Simulation summary

bare Rh(111) surface, Br atom (bonded to 3 Rh of the surface) of adsorbed atomic Br, coverage 1.01 × 10¹⁴ cm⁻² / r2SCAN+rVV10 / length of the shortest bond from bromine to surface rhodium 2.53 Å / length of the longest bond from bromine to surface rhodium 2.54 Å / vertical offset Δz from the highest non-H atom of the pre-adsorption surface 2.0 Å